DFT results

Q: What does PBE give for hexagonal WMo2N3 [No. 187] (remark: doubtful: it includes the strain energy of another functional's geometry)?
A: The energy relative to the P-3m1 order is 2.637 meV/atom.

Task: estimate the revPBE result for trigonal Cu2AlGaO4 [No. 162] (remark: doubtful: it includes the strain energy of another functional's geometry).
Answer: energy relative to the P-3m1 order -5.700 meV/atom

Q: What does PBEsol give for hexagonal Mg2ZnO3 [No. 194]?
A: The energy relative to the P-3m1 order is -4.100 meV/atom.

Task: estimate the PW91 result for rhombohedral Zr2CN [No. 166] (remark: doubtful: it includes the strain energy of another functional's geometry).
Answer: energy relative to the P-3m1 order -28.08 meV/atom

Task: estimate the r²SCAN result for rhombohedral ZrTaC2 [No. 166] (remark: doubtful: it includes the strain energy of another functional's geometry).
Answer: energy relative to the P-3m1 order -40.89 meV/atom

Q: What does PBE+U give for trigonal Cu2InScO4 [No. 149] (remark: doubtful: it includes the strain energy of another functional's geometry)?
A: The energy relative to the P-3m1 order is 17.34 meV/atom.

Task: estimate the PET-OMat-S+D3(BJ) (machine-learned potential) result for rhombohedral ordered Sc0.5In0.5N [No. 166].
Answer: energy relative to the P-3m1 order 19.15 meV/atom

Q: What does PBEsol give for trigonal HfNbAlC [No. 156] (remark: doubtful)?
A: The energy relative to the P-3m1 order is -8.744 meV/atom.